## ε-FeSi-type nickel monosilicide(001) surface, 4.5-Å-thick slab
PBE results
density of electronic states g(E) within roughly 0.2 eV on either side of the Fermi level: 0.414 states/eV per atom

## Ti<sub>3</sub>CN<sub>2</sub>(001) surface (Immm, #71), 18.0-Å-thick slab
PBEsol results
density of electronic states g(E) within roughly 0.2 eV on either side of the Fermi level: 0.363 states/eV per atom